DFT results

crystal, system, functional, remark, "lowest-energy removal cost among the sites examined, any ligands taken off the surface [eV]"
"Si(111) bearing one Cl per top Si atom, following adsorption of 10.4 Cl per nm²", "removal of one surface atom as SiCl4(g), 1.15 nm² cell", rev-vdW-DF2//r2SCAN+rVV10, "not checked against measurements; a rebuilt layer, which a real surface needn't reach; an upper bound", 3.45
previously adsorbate-free (110) face of rutile-structure TiO2 in which 2 fluorine atoms take the place of each of 3.5 oxygen atoms per nm², "removal of one surface atom as TiF4(g), 1.15 nm² cell", r2SCAN+rVV10, not checked against measurements; an upper bound; sensitive to the slab's thickness, 4.17
surface obtained by adsorbing 12.0 HF per nm² on bare a-InGaZnO4, "removal of one surface atom as ZnF2(g), 1.16 nm² cell", RPBE//r2SCAN+rVV10, "not checked against measurements; a rebuilt layer, which a real surface needn't reach; an upper bound; one patch of a glass that a learned potential made", 1.24
Cu(100) + 3.9 Br/nm² (adsorbed on the bare surface), "removal of one surface atom as CuBr(g), 1.01 nm² cell", r2SCAN+rVV10, not checked against measurements; an upper bound, 4.71
"originally adsorbate-free Ge(100) with buckled dimer rows in p(2×2) order, with 12.5 N nm⁻² added by adsorption", "removal of one surface atom as Ge(g), 1.28 nm² cell", HSE06//r2SCAN+rVV10, "not checked against measurements; a rebuilt layer, which a real surface needn't reach; an upper bound", 3.77
"4H-SiC(0001), with one H on each top Si atom, after adsorbing 4.1 HCl per nm²", "removal of one surface atom as CCl4(g), 0.98 nm² cell", RPBE//r2SCAN+rVV10, "not checked against measurements; a rebuilt layer, which a real surface needn't reach; an upper bound; on the hexagonally stacked one of this polytype's two terraces", 9.66
"initially bare Al(111), after adsorbing 10.9 F per nm²", "removal of one surface atom as AlF(g), 0.83 nm² cell", r2SCAN+rVV10, "not checked against measurements; a rebuilt layer, which a real surface needn't reach; an upper bound", 2.64
"hydroxylated wurtzite ZnO(0001) with 5.6 bridging OH per nm², in which 5.5 OH per nm² have been swapped for Cl", "removal of one surface atom as ZnCl2(g), 1.08 nm² cell", RPBE//r2SCAN+rVV10, not checked against measurements; an upper bound; the polar slab has an unscreened field, 2.02
Ag(111) + 10.4 I/nm² (adsorbed on the bare surface), "removal of one surface atom as Ag(g), 0.86 nm² cell", r2SCAN+rVV10, "not checked against measurements; a rebuilt layer, which a real surface needn't reach; an upper bound", 3.26
"initially bare NiAl(110), after adsorbing 4.3 Cl per nm²", "removal of one surface atom as Ni(g), 0.92 nm² cell", rev-vdW-DF2//r2SCAN+rVV10, not checked against measurements; an upper bound, 4.94
"rearranged configuration of F-bearing a-Al2O3 after F-for-O substitution (3.6 O nm⁻², 2 F per O)", "removal of one surface atom as AlF3(g), 1.11 nm² cell", rev-vdW-DF2//r2SCAN+rVV10, "not checked against measurements; a rebuilt layer, which a real surface needn't reach; an upper bound; one patch of a glass that a learned potential made", 2.81
rearranged F-containing amorphous HfO2 after adsorption of 3.3 HF/nm², "removal of one surface atom as H2O(g), 1.20 nm² cell", rev-vdW-DF2//r2SCAN+rVV10, "not checked against measurements; a rebuilt layer, which a real surface needn't reach; an upper bound; one patch of a glass that a learned potential made", 1.34
originally bare GaN(10-10) in which 1.0 N per nm² were replaced by 3 Cl apiece, "removal of one surface atom as GaCl3(g), 0.99 nm² cell", r2SCAN+rVV10, not checked against measurements; an upper bound, 5.79
"O-covered diamond(100) at 7.9 O atoms/nm², starting from the clean (2×1) symmetric-dimer surface", "removal of one surface atom as CO2(g), 1.01 nm² cell", RPBE//r2SCAN+rVV10, "not checked against measurements; a rebuilt layer, which a real surface needn't reach; an upper bound; its electronic state is in doubt; r2SCAN+rVV10's magnetism here may be an artefact", 2.28
AlN(0001) with 1.0 × 10¹⁴ HF/cm² adsorbed on an initial termination of 75% Al–NH2 and 25% Al–NH3, "removal of one surface atom as NH3(g), 1.00 nm² cell", HSE06//r2SCAN+rVV10, not checked against measurements; an upper bound; the polar slab has an unscreened field, 0.18
"HBr/SiO2(0001) (α-quartz, 7.0 molecules nm⁻² adsorbed on the clean siloxane-bridged surface)", "removal of one surface atom as H2O(g), 1.44 nm² cell", HSE06//r2SCAN+rVV10, "not checked against measurements; a rebuilt layer, which a real surface needn't reach; an upper bound", 0.48
"dimerized Si0.5Ge0.5(100) (2×1) with one Cl at each end of every dimer, after O adsorption at an areal density of 13.1 atoms per nm²", "removal of one surface atom as GeO(g), 1.23 nm² cell", rev-vdW-DF2//r2SCAN+rVV10, "not checked against measurements; a rebuilt layer, which a real surface needn't reach; an upper bound; one random arrangement of the alloy", 4.07
initially clean TiN(100) with 5.6 nm⁻² N exchanged for O, "removal of one surface atom as Ti(g), 0.71 nm² cell", rev-vdW-DF2//r2SCAN+rVV10, not checked against measurements; an upper bound, 7.58
"initially bare InP(110), after adsorbing 2.0 HCl per nm²", "removal of one surface atom as PCl3(g), 1.47 nm² cell", HSE06//r2SCAN+rVV10, not checked against measurements; an upper bound, 5.05
β-phase Si3N4(0001) surface carrying 6.0 fluorine atoms and 6.0 NH groups per nm² on which 2.0 nitrogen atoms per nm² have then been exchanged for 3 F apiece, "removal of one surface atom as SiF4(g), 1.50 nm² cell", RPBE//r2SCAN+rVV10, "not checked against measurements; a rebuilt layer, which a real surface needn't reach; an upper bound", 2.80
"Mo(110)-(2×1)-O (0.5 ML, threefold hollow sites) after adsorption of 7.2 Cl atoms/nm²", "removal of one surface atom as Mo(g), 1.12 nm² cell", RPBE//r2SCAN+rVV10, "not checked against measurements; a rebuilt layer, which a real surface needn't reach; an upper bound", 5.77
Ni(111) + 9.6 H/nm² (adsorbed on the bare surface), "removal of one surface atom as Ni(g), 0.62 nm² cell", r2SCAN+rVV10, not checked against measurements; an upper bound; its electronic state is in doubt, 6.18
"La2O3 (0001) facet (hexagonal phase, hydroxylated with OH, rearranged) after an areal HCl uptake of 6.7 nm⁻²", "removal of one surface atom as LaCl3(g), 1.20 nm² cell", r2SCAN+rVV10, "not checked against measurements; a rebuilt layer, which a real surface needn't reach; an upper bound", 5.32
Ir(111) + 5.2 F/nm² (adsorbed on the bare surface), "removal of one surface atom as IrF4(g), 0.76 nm² cell", rev-vdW-DF2//r2SCAN+rVV10, not checked against measurements; an upper bound, 5.30
"initially bare bixbyite In2O3(111), after replacing 10.1 O per nm² by 2 F each", "removal of one surface atom as InF3(g), 1.78 nm² cell", rev-vdW-DF2//r2SCAN+rVV10, "not checked against measurements; a rebuilt layer, which a real surface needn't reach; an upper bound", 2.86
"HCl/SnO2(110) (rutile, 7.0 molecules nm⁻² adsorbed on the clean surface)", "removal of one surface atom as H2O(g), 1.29 nm² cell", RPBE//r2SCAN+rVV10, "not checked against measurements; a rebuilt layer, which a real surface needn't reach; an upper bound; sensitive to the slab's thickness", 0.48
hydroxylated MgO(111) surface (13.1 bridging OH per nm²) after adsorption of 1.1 HF per nm², "removal of one surface atom as H2O(g), 0.92 nm² cell", RPBE//r2SCAN+rVV10, "not checked against measurements; a rebuilt layer, which a real surface needn't reach; an upper bound", 0.28